DFT results

| compound | symmetry | observed | functional | result |
|---|---|---|---|---|
| cubic LiCdBi | F-43m, no. 216 | - | PBEsol, fully quasi-harmonic | mean linear thermal expansion coefficient at 300 K (full QHA, PBEsol) 19.1 ppm/°C |
| cubic NaTmTl2 | Fm-3m, no. 225 | - | PBEsol, fully quasi-harmonic | mean linear thermal expansion coefficient at 300 K (full QHA, PBEsol) 21.8 ppm/°C |
| cubic MoZn7 | Fm-3m, no. 225 | - | PBEsol | mean linear thermal expansion coefficient at 300 K (full QHA, PBEsol) 16.9 ppm/°C; PBEsol percentage of the other modes' thermal expansion cancelled at 300 K by phonons that stiffen on expansion 0.0 %; mismatch of mean αL(300 K) with 21 × 10⁻⁶ K⁻¹ (DFT-PBEsol) 5.6 ppm/°C |
| tetragonal TiTaH4 | I41/amd, no. 141 | - | PBEsol | mean linear thermal expansion coefficient at 300 K (full QHA, PBEsol) 5.3 ppm/°C; PBEsol percentage of the other modes' thermal expansion cancelled at 300 K by phonons that stiffen on expansion 0.0 % |
| β′-AuZn | - | linear thermal expansion coefficient 19.9 10⁻⁶/K (298 K) | PBEsol, fully quasi-harmonic | mean linear thermal expansion coefficient at 300 K (full QHA, PBEsol) 33.4 ppm/°C |
| orthorhombic CsLa2CuTeS3 | Cmcm, no. 63 | - | PBEsol | mean linear thermal expansion coefficient at 300 K (full QHA, PBEsol) 20.4 ppm/°C; absolute ratio of negative- to positive-Grüneisen mode contributions to thermal expansion at 300 K (PBEsol) 0.0 % |
| HfNb4SnC4 | R-3m | - | PBEsol, fully quasi-harmonic | mean linear thermal expansion coefficient at 300 K (full QHA, PBEsol) 5.9 ppm/°C |
| Er2NiSn6 | Cmmm | - | PBEsol | mean linear thermal expansion coefficient at 300 K (full QHA, PBEsol) 15.5 ppm/°C; PBEsol percentage of the other modes' thermal expansion cancelled at 300 K by phonons that stiffen on expansion 0.0 % |